Computed values

With HSE06, we obtain for InAgGa₂S₄ (I4/m) (remark: doubtful: it includes the strain energy of another functional's geometry) a formation energy referenced to the I4/mcm phases of InGaS₂ and AgGaS₂ of 24.03 meV/atom.